| crystal | symmetry | functional | calculated band gap [eV] |
|---|---|---|---|
| ZnScInS4 | Imma | r²SCAN | 1.7 |